Mg3NiO4 (magnesium nickel oxide) (space group Cmmm) by hybrid DFT (HSE06) -> size of the largest magnetic moment inside any nickel atomic sphere 1.71 Bohr magnetons
LaFe12O19 (space group P63/mmc) by hybrid DFT (HSE06) -> size of the largest magnetic moment inside any iron atomic sphere 3.98 Bohr magnetons, size of the largest magnetic moment inside any oxygen atomic sphere 0.39 Bohr magnetons
Mg2AlTi3S8 (magnesium aluminum titanium sulfide) (space group R-3m) by hybrid DFT (HSE06) -> size of the largest magnetic moment inside any titanium atomic sphere 0.81 Bohr magnetons
Na6PtF12 (space group P-1) by hybrid DFT (HSE06) -> size of the largest magnetic moment inside any fluorine atomic sphere 0.48 Bohr magnetons
Cu3TiS4 (copper titanium sulfide) (space group P-43m) by hybrid DFT (HSE06) -> size of the largest magnetic moment inside any copper atomic sphere 0.17 Bohr magnetons, size of the largest magnetic moment inside any sulfur atomic sphere 0.10 Bohr magnetons
TiNiCsOF5 (space group Imma) by hybrid DFT (HSE06) -> size of the largest magnetic moment inside any nickel atomic sphere 1.76 Bohr magnetons
Li4GdUO6 (lithium gadolinium uranium oxide) (space group C2) by hybrid DFT (HSE06) -> size of the largest magnetic moment inside any gadolinium atomic sphere 6.86 Bohr magnetons, size of the largest magnetic moment inside any uranium atomic sphere 0.87 Bohr magnetons
MgMnVP2O8F2 (space group P1) by hybrid DFT (HSE06) -> size of the largest magnetic moment inside any manganese atomic sphere 4.12 Bohr magnetons, size of the largest magnetic moment inside any vanadium atomic sphere 0.78 Bohr magnetons